Calculated properties

DFT (r2SCAN) run on Gd3InO6 (R-3) (remark: without scattering by spins) finished: κL along a at 300 K (BTE, r2SCAN) = 11.11 W/(m K), b-axis κl at T = 300 K obtained by solving the BTE with the r²SCAN functional = 11.11 W/(m K), κL along c at 300 K (r2SCAN-BTE) = 9.68 W/(m K), average LTC at 300 K excluding isotope scattering, from r2SCAN Boltzmann transport calculations = 10.70 W/(m K), lattice thermal conductivity along the most conductive direction at 300 K (BTE, r2SCAN) = 11.11 W/(m K)
hybrid DFT (HSE06) run on NaLiSi2O5·2H2O (C2/c) finished: calculated min. direct gap = 6.89 eV
r2SCAN+rVV10 run on BaPb2Bi2 (I4/mmm) finished: volume per atom = 36 Å3/atom
DFT (r2SCAN) run on sulvanite-type Cu3TaTe4, temperature: 300 finished: κL along c at 300 K (r2SCAN-BTE) = 4.43 W/(m K)
r2SCAN+U run on BaCu(PO4)F (P2_12_12_1) finished: formation energy per atom = -2.7 eV/atom
AMSET (r2SCAN's bands fitted to HSE06's, with spin-orbit coupling) run on 2H-CuScO2, temperature: 300, bands: hse06, carriers: holes, doping: 19 finished: AMSET-predicted Seebeck coefficient α at nh = 10¹⁹ cm⁻³ and T = 300 K = 543 uV/K, maximum p-type power factor at 300 K from AMSET = 59.0 μW/(cm K²), maximum p-type power factor along the best axis at 300 K from AMSET = 82.5 μW/(cm K²), p-type power factor anisotropy at 300 K (AMSET, best-axis peak over worst-axis value at the same doping) = 6.6, p-type zT_max at 300 K for an assumed κ_lat = 0.98
r2SCAN+rVV10 run on (NO2)PtF6 (Cmmm), (010) surface plane finished: vacuum work function = 7.9 eV
r2SCAN+rVV10 run on Ca3Ge2As4 (P2_1/c) finished: bulk modulus B0 = 53 GPa
DFT (r2SCAN) run on Sr2CaSn5 (Cmcm), (111) surface plane finished: surface formation energy = 0.5 J/m2
vdW-DF-cx run on BiTe2S6 (C2/m) finished: magnetization M = 0.0 Bohr magnetons per atom
DFT (PBEsol) run on Ca2MgPd2 (Immm), (112) surface finished: surface formation energy = 0.9 J/m2
AMSET without the carriers' screening of phonons (r2SCAN's bands fitted to HSE06's, with spin-orbit coupling) run on LiGaTeS (I2_12_12_1) finished: μe (AMSET, 600 K) = 30 cm²/Vs, maximum n-type power factor at 600 K (AMSET) = 9.7 μW/(cm K²), thermoelectric power from AMSET for 10¹⁹ electrons/cm³ at 600 K = -343 uV/K, zT_max (n-type, 600 K, assumed κ_lat) = 0.43, μe (AMSET, 600 K, second-best axis) = 30 cm²/Vs, Fröhlich scattering rate for electrons in the pristine material at 600 K = 115.3 per ps
G0W0 from r2SCAN run on Nb2MoRu (Fm-3m) finished: τe at 2 eV (G₀W₀) = 12.3 fs, electron λ_inel (2 eV, G₀W₀) = 5.8 nm, electron λ_inel (5 eV, G₀W₀) = 1.2 nm, G0W0 hole lifetime at 2 eV = 13.9 fs, inelastic mean free path (IMFP) of 2 eV holes from G₀W₀ = 5.9 nm
r2SCAN's bands fitted to HSE06's (with spin-orbit coupling) run on Zn2BeO3 (Imm2) finished: HSE06 band gap of the underlying bands, including spin–orbit coupling = 3.59 eV
DFT (r2SCAN) run on Al23B50 (P-1) finished: G = 125 GPa, tensile modulus = 308 GPa
DFT (r2SCAN) run on Fe5Al4Si (C2/m) finished: volume per atom = 12 Å3/atom
r2SCAN, with a core hole run on Ni3Mo2O8(TeO3) (C2/m) finished: mean EB(O 1s) with the core hole included = 529.06 eV, range of O 1s core-level binding energies across sites = 0.77 eV
r2SCAN+rVV10 run on pyrochlore Y2Ti2O7 (Fd-3m) finished: maximum acousto-optic figure of merit M2 for longitudinal waves = 0.63 10⁻¹⁵ s³/kg, maximum Brillouin figure of merit n⁷p²/(ρv) = 53.0 10⁻⁹ m² s/kg, mean refractive index change per unit pressure = -0.58 10⁻³ per GPa, largest stress-optical coefficient = 3.67 per TPa
hybrid DFT (HSE06) run on wurtzite-stannite Cu2MgSiSe4 finished: BTE-calculated a-axis lattice thermal conductivity κL at T = 300 K at the HSE06 level = 3.57 W/(m K), b-axis lattice thermal conductivity at 300 K (HSE06, phonon BTE) = 2.80 W/(m K), lattice thermal conductivity along the c axis at 300 K (BTE, HSE06) = 3.45 W/(m K), Λ at κ_cum/κL = 0.5 (HSE06 phonon BTE, 300 K) = 124.1 nm, directionally averaged lattice thermal conductivity κL of the isotopically pure crystal at 300 K from the HSE06 phonon BTE = 3.34 W/(m K), relative weight of four-phonon processes in the scattering of heat-conducting phonons at 300 K with the HSE06 hybrid functional = 14.9 %
r2SCAN+rVV10 run on SiSe (Pnma), (101) surface plane finished: surface formation energy = 0.2 J/m2
r2SCAN+rVV10 run on Na7Cd2 (P-3m1), (20-23) surface plane finished: surface formation energy = 0.3 J/m2
DFT (r2SCAN) run on Ba2HfSnO6 (Fm-3m), (100) surface plane finished: surface formation energy = 1.2 J/m2
hybrid DFT (HSE06) run on LiSmS2 (R-3m) (remark: 4f levels left out) finished: calculated min. direct gap = 3.66 eV
r2SCAN+rVV10 run on KIn2Sn3 (P-3m1) finished: volume per atom = 30 Å3/atom
DFT (r2SCAN) run on Sr2YNbO6 (P21/c) finished: ρ = 5.34 g/cm^3, energy above the convex hull of competing phases = -34 meV atom⁻¹, cohesive energy Ec = 6.51 eV/atom
DFT (r2SCAN) run on ZrMn4Si2 (P4_2/mnm), (310) surface plane finished: surface formation energy = 1.9 J/m2
DFT (r2SCAN) run on ThNiAl (P-62m) finished: calculated VBM–CBM gap = 0.0 eV
hybrid DFT (HSE06) run on Ga2SiTe (Pna2_1) finished: formation energy per atom = -0.2 eV/atom
DFT (PBEsol) run on InNb3N4 (Pm-3m), wavelength: 633, thickness: 10 finished: volume-normalized absorption cross-section of a small spherical particle in water, averaged over λ = 400–700 nm = 35.3 μm² per μm³, volume-normalized absorption cross-section of a small spherical particle in water, averaged over λ = 700–1350 nm = 1.23 μm² per μm³, avg. imaginary dielectric constant from band-to-band transitions (800–2500 nm) = 35.3
hybrid DFT (HSE06) run on Ca6Sn2NF (Fm-3m) finished: calculated min. direct gap = 0.61 eV
r2SCAN0 run on ScGaO3 (C2/m) finished: calculated VBM–CBM gap = 6.6 eV
DFT (r2SCAN) run on Ti3Pt2Zn (P-3m1) finished: magnetization M = 0.0 Bohr magnetons per atom